Computed values

amorphous In-Ga-O with In:Ga = 2:1, Ga atom (neighbours O at 1.81, 1.83, 1.85 and 1.88 Å; nearest metal In at 3.20 Å; 3.94 Å from the defect) at an O vacancy (charge +2; the missing O was bonded to 3 In and 1 Ga; nearest metals Ga at 2.1 Å, In at 2.4 Å, In at 2.6 Å, Ga at 3.2 Å and In at 3.3 Å) | r²SCAN ΔSCF (remark: not checked against measurements; a learned potential made the glass; without the cell's charged background, about 0.2 eV higher per unit of positive charge) | core-level Ga 2p binding-energy shift (relative to its element's mean in the defect-free film) -0.16 eV
amorphous Al2O3 with 7.2 OH per nm², tricarbonyl(cycloheptatriene)molybdenum adsorbed on a full inhibitor layer of (dimethylamino)trimethylsilane (bound by SiMe3(NMe2) + H* → SiC3H9* + C2H7N; 2.7 per nm²), 1.11 nm² cell | ωB97M-V//r²SCAN+rVV10 (remark: not checked against measurements; one patch of a glass that a learned potential made; the slab has a lower form) | molecular adsorption energy (negative if bound) -0.89 eV
reaction IrH(CO)4(g) + 9/2 H2O2(g) → Ir(s) + 4 CO2(g) + 5 H2O(g) | CCSD(T) with measured sublimation enthalpies | reaction enthalpy at 298 K -16.18 eV
iron–niobium neutral-atom pair in isolation, lowest electronic state found, spin-unrestricted | scalar-relativistic r²SCAN | expectation value of S² (0.6 Å apart) 3.76 | expectation value of S² (0.7 Å apart) 0.80 | expectation value of S² (0.8 Å apart) 0.79 | expectation value of S² (0.9 Å apart) 0.82 | expectation value of S² (1 Å apart) 0.89 | expectation value of S² (1.1 Å apart) 0.98
an isolated pair of neutral V and Sr atoms, lowest electronic state found, relative to the separate atoms | scalar-relativistic Hartree-Fock (remark: not checked against measurements) | interaction energy (1.2 Å apart) 58.71 eV | interaction energy (1.3 Å apart) 40.26 eV | interaction energy (1.4 Å apart) 28.06 eV | interaction energy (1.5 Å apart) 19.83 eV | interaction energy (1.6 Å apart) 14.20 eV | interaction energy (1.8 Å apart) 7.806 eV
amorphous 1:1:2 indium-gallium-zinc oxide, Ga atom (bonded to 4 O at 1.78 to 1.90 Å), defect-free, quenched sample 1 | HSE06 on r²SCAN geometries (remark: such values missed their lab check; a learned potential made the glass) | quadrupole coupling C_Q of ⁷¹Ga -23.8 MHz
amorphous Ga2O3, Ga atom (bonded to 5 O; 3.54 Å from the defect) at an O vacancy (charge +2; the missing O was bonded to 3 Ga; nearest metals Ga at 2.1 Å, Ga at 2.4 Å, Ga at 3.0 Å, Ga at 3.2 Å and Ga at 3.5 Å) | HSE06 on r²SCAN geometries (remark: such values missed their lab check; a learned potential made the glass; the structure isn't a minimum in HSE06; includes a lasting rearrangement of the glass) | quadrupole coupling C_Q of ⁷¹Ga -11.8 MHz
orthorhombic nickel monosilicide (space group #62), MnP-type structure, axes b < a < c, in compression along [001], other stresses relaxed | r2SCAN meta-GGA | transverse strain (along [100], at 10% compressive strain) -0.2 %
a bilayer of α-In2Se3 (fourfold side down) on α-In2Se3 (fourfold side up) sliding from AcBbA BcCaB to AcBbA CaAbC stacking, at +4% biaxial strain, sites lettered from the bottom, anions in capitals | r²SCAN+rVV10 (remark: not checked against measurements) | lattice constant (fixed at the lone layer's with this strain) 4.189 Å | magnitude of the electrostatic potential step across a lone α-In2Se3 layer on this lattice 1.277 V | change in the electrostatic potential step (vacuum above minus below) -56.7 mV | switchable 2D polarization (half the magnitude of the change in the vertical dipole per area) 0.251 pC/m | interlayer binding energy 15.18 meV/Å² | peak interlayer shear stress 375 MPa
decomposition of chemisorbed or physisorbed Ti(NH2)Br3 to surface-bound Ti(NH)Br3 and H on N/Ti-terminated TiN(100) | harmonic transition-state theory on RPBE//rev-vdW-DF2 | log10 of the forward rate constant in s⁻¹ (200 °C) -0.7 | log10 of the forward rate constant in s⁻¹ (300 °C) 1.7 | log10 of the forward rate constant in s⁻¹ (400 °C) 3.4 | log10 of the backward rate constant in s⁻¹ (300 °C, per site at unit coverages) 6.6
gas-phase dissociative electron attachment e⁻ + InMe2Cl → InMe2 + Cl⁻ | CCSD(T)//ωB97X-D3(BJ) (remark: not checked against measurements) | thermochemical threshold energy at 0 K 0.80 eV
gaseous YF2⁻, singlet, anion of: yttrium difluoride | ωB97X-D3(BJ) | Y-F distance (center to ligand) 2.023 Å | F-Y-F angle 114 degrees
N_O in amorphous In-Ga-Zn-O (In:Ga:Zn = 5:1:6), at an O site originally bonded to In at 2.14 Å, In at 2.20 Å, In at 2.21 Å | r2SCAN meta-GGA (remark: a learned potential made the glass; not checked against measurements, and a related check on crystals missed; a single hole may be bound too weakly; one site in one model) | transition level below conduction band (+1/0) -0.10 eV | transition level below conduction band (0/-1) 0.23 eV | transition level above valence band (+1/0) 1.20 eV | transition level above valence band (0/-1) 0.87 eV
near-interface Ge DB (three Ge back bonds) with extra H in HfO2/Ge(001), 0.4 Å into the Ge from interface 1, the upper (001) face of Ge against HfO2 | r2SCAN meta-GGA (remark: one site in one model; a lower structure may be missing; not checked against measurements) | binding energy (positive if bound) relative to interstitial H 5.3 Å into the Ge (Fermi level at the VBM of Ge) 1.72 eV | binding energy (positive if bound) relative to interstitial H 5.3 Å into the Ge (Fermi level at mid-gap of Ge) 1.72 eV | binding energy (positive if bound) relative to interstitial H 5.3 Å into the Ge (Fermi level at the CBM of Ge) 1.57 eV
amorphous InGaZnO4 with a low mass density of 5.24 g cm⁻³, O atom (neighbours Ga at 1.82 Å (which has 4 O), Zn at 1.92 Å (4 O), Zn at 1.98 Å (3 O); 2.96 Å from the defect) at interstitial H (charge -1; as H on metal; nearest metals Zn at 1.6 Å, Zn at 1.7 Å, Ga at 2.7 Å, Zn at 3.1 Å and In at 3.1 Å) | r2SCAN meta-GGA (remark: such values missed their lab check; a learned potential made the glass; usually not the lowest form at this charge) | quadrupole coupling C_Q of ¹⁷O 3.73 MHz | field-gradient asymmetry η 0.67
monoclinic HfO2 (space group P21/c), Mo on Hf's site, charge +2, no free-carrier scattering, 1e20 defects/cm³, averaged over directions | PBEsol (partly with r²SCAN force constants) + T-matrix and Boltzmann transport (remark: the same calculation in r2SCAN missed its lab check on dopants that give free carriers; the defect's scattering is probably a little low; the host's anharmonic force constants fit less well than usual) | lattice thermal conductivity at 300 K (with only the defect's force-constant change) 11.8 W/(m K)
C-doped InAs (F-43m, 6.6×10²⁰ cm⁻³, 3.7% of In sites substituted), periodic array of neutral dopants, at the undoped r2SCAN+rVV10 lattice | r2SCAN meta-GGA (remark: not checked against measurements) | mean linear lattice strain if the cell were freed -0.697 % | linear lattice strain per dopant density -10.59 Å³ | computed change in the band gap from the dopants' lattice strain alone 0.115 eV
polar Pca2₁ phase of Hf0.5Zr0.5O2 with 6.25 cat.% Ce, (001) film at -1% biaxial strain, one quasi-random Hf15Zr15Ce2O64 cell, uniform polarization reversal with the polar and spacer layers swapping roles | r²SCAN+rVV10 | mean travel of the anions relative to the cations 0.572 Å | effective charge of an anion over its travel -1.99 e
a-SiO2, reaction Si-O + HBr → Si-Br + H-O of one molecule with one Si-O bond, at one 1.62 Å bond picked for a low product, with the attacked Si bonded to 4 O, and the leaving O to 2 Si at an angle of 143° to the bond, with the molecule beside it, before it reacts | r²SCAN+rVV10 (remark: a learned potential made the glass) | distance from the attacked Si to the leaving O 1.63 Å | distance from the attacked Si to the molecule's Br 3.68 Å | distance from the molecule's Br to the transferred H 1.43 Å | distance from the leaving O to the transferred H 2.85 Å
CHNH* -> CNH* + H* on RhSi(011) with the MnP structure, Si-terminated, in the b < a < c setting | harmonic transition-state theory on rev-vdW-DF2 (remark: this method missed its lab check on barriers) | log10 of the forward rate constant in s⁻¹ (200 °C) 1.7 | log10 of the forward rate constant in s⁻¹ (300 °C) 3.7 | log10 of the forward rate constant in s⁻¹ (400 °C) 5.1 | log10 of the backward rate constant in s⁻¹ (300 °C, per site at unit coverages) 8.4
otherwise H-covered Si(110), band of the Ge-Cl stretch of Cl bonded to Ge (mixed with the motion of the slab's own bonds; one mode per cell) at the reacting site after the step SiH2Cl2(g) → SiH2Cl* + Cl* (at two bonded surface atoms (bare Ge and bare Ge)), 1.3 nm² cell | rev-vdW-DF2 (remark: the product may have lower forms) | mean length of the stretching bonds 2.228 Å
gas-phase dissociation Sn(nBu)Cl3 → SnCl3 + nBu | B2GP-PLYP-D3(BJ)//ωB97X-D3(BJ) (remark: not checked against measurements) | bond dissociation energy at 0 K 2.86 eV
adsorbed CH4 on Pt(111) | optB88-vdW//rev-vdW-DF2 (remark: the same calculation in rev-vdW-DF2 missed its lab check) | adsorption energy (negative if bound) -0.19 eV
rhombohedral lithium tantalate (space group #161), LiNbO3-type structure, in shear on (01-12) along [0-111], other stresses relaxed | RPBE | true shear stress (at 1.4% shear strain) 1.07 GPa | true shear stress (at 3.5% shear strain) 2.67 GPa | true shear stress (at 7% shear strain) 5.29 GPa | true shear stress (at 10.5% shear strain) 7.56 GPa | true shear stress (at 12.2% shear strain) 8.30 GPa | true shear stress (at 12.9% shear strain) 8.42 GPa